First-principles data

Co in P6<sub>3</sub>/mmc, fully relaxed (10-10)[0001] shear deformation / r2SCAN (remark: not checked against measurements; this functional wrongly puts hcp cobalt above fcc, which may make its peak early) / engineering shear strain γ<sub>m</sub> corresponding to the stress maximum: 8.8 %